The reaction HfCp2Cl2 → Hf(C5H5)2Cl* + Cl* (HfCp2Cl2 = dichlorobis(cyclopentadienyl)hafnium) at a full inhibitor layer of acetylacetone (enol) (bound by Hacac → C5H7O2* + ½ H2; 2.5 per nm²) on clean Ru(0001) (1.57 nm² cell) was studied in rev-vdW-DF2//r2SCAN+rVV10 (remark: not checked against measurements; other bonds change too; the inhibitors move aside, over an unknown barrier), where its reaction energy (from the separated reactants to the adsorbed products) equals -0.49 eV. Within r2SCAN+rVV10//rev-vdW-DF2, SiFCH₃(ads) → SiCH₃(ads) + F(ads) on the W(110) surface (remark: not checked against measurements) is found to have a reaction energy (each species adsorbed separately) of -0.58 eV.